Calculated properties

## gas-phase formation of Al(CH3)Cl2 and Sn(CH3)Cl3 from Al(CH3)2Cl and SnCl4 via ligand exchange
ωB97X-D3(BJ) results
r(Al–C) of the reacting bond in the first reactant: 1.94 angstrom
Mayer bond order (MBO) of the reactive Al–C bond in the first reactant: 1.10
atomic charge of Al in the first reactant from Hirshfeld population analysis: 0.58 e
length of the reacting Sn–Cl bond in the second reactant: 2.28 angstrom
Mayer bond order (MBO) of the reactive Sn–Cl bond in the second reactant: 1.04
Hirshfeld partial charge on the Sn atom of the second reactant: 0.56 e